We ran RPBE on Cr substituting for Rh at the Σ3 (111)[11̄0] symmetric tilt grain boundary in RhAl with the CsCl structure (one solute atom per 0.61 nm²) (remark: not checked against measurements) and found that its lowest segregation energy, referenced to a substitutional site in bulk RhAl (negative values favour segregation) is -0.35 eV.